Simulation summary

Within r²SCAN+rVV10, SiH3(NiPr2) adsorbed on TiN(111), with a full layer of O in the places of the next N, and H on one O in three (coverage 1.08 per nm², intact) (remark: an idealized termination) is found to have a smallest H-acceptor separation among surface-donated O-H···N hydrogen bonds of 1.70 Å, a largest change in Si-N bond length on adsorption of 0.047 Å, a largest change in C-N bond length on adsorption of 0.038 Å and a largest change in Si-H bond length on adsorption of -0.019 Å. interstitial H in amorphous InGaZnO4 of low density (4.75 g/cm³) was studied in r2SCAN (remark: a learned potential made the glass; not checked against measurements; the RPA puts such levels lower in energy), where its s.d. across samples of the charge transition level (CTL) for +1/-1 (each charge at its own lowest-energy site, hydride-only data for charge -1) equals 0.11 eV and its standard deviation across samples of the thermodynamic (+1/-1) transition level, each charge state at its most stable site equals 0.16 eV. An inhibitor layer of octylphosphonic acid (bound by OctPO3H2 + OH* → PC8H18O3* + H2O) on methylated amorphous SiO2 as a model for SiOCH, with 2.8 Si–CH3 nm⁻² and 1.4 OH nm⁻² (surface cell area 1.45 nm²) was studied in rev-vdW-DF2//r²SCAN+rVV10 (remark: r2SCAN+rVV10 missed its lab check on layers' densities and losses; another form might fill its gaps; one patch of a glass that a learned potential made; the slab may have a lower form), where its full-layer coverage, until sites run out or further molecules gain over 0.7 eV less than the first equals 0.7 molecules per nm². Within PBE0-D3(BJ), the gas-phase reaction Cr(acac)3 → Cr(acac)2 + acac (acac: acetylacetonato) (remark: not checked against measurements) is found to have a BDE_298 of 307.4 kJ/mol and a reaction entropy at a temperature of 298 K and a pressure of 1 bar of 228 J/(mol K).